Simulation summary

Within r2SCAN+rVV10 on rescaled PBEsol geometries, adsorbed atomic O on the (111) surface of Ni (Fm-3m) (unreconstructed, with the A step (close-packed, with a square microfacet), on the vicinal (557) surface with terraces 12.0 Å wide, one O per 7.3 Å of step, with O in the terrace's middle, in an hcp hollow, bonded to 3 Ni of the terrace) (remark: not checked against measurements; a single point with large forces left, so relaxing it would change the energy) is found to have an energy relative to the most stable terrace site of 0.13 eV.